DFT results

HSE06 on r²SCAN+rVV10 geometries gives perovskite-phase SrTiO₃ with Sn occupying 4 of the Ti sites in 8 formula units (one special quasirandom structure, stress-free) (remark: not checked against measurements) a formation energy relative to 0.5 perovskite SrTiO₃ + 0.5 perovskite SrSnO₃ of 45.5 meV per formula unit.